At the r²SCAN level, MoGe2 (P6222) (temperature: 300) shows a share of the heat-carrying phonons' scattering that is by four-phonon collisions at 300 K by the Boltzmann equation in r2SCAN of 6.6 %, a free path beyond which half of the heat is carried at 300 K by the Boltzmann equation in r2SCAN of 19.4 nm and a rise in the lattice thermal conductivity in r2SCAN at 300 K with one isotope of each element of 8.9 %.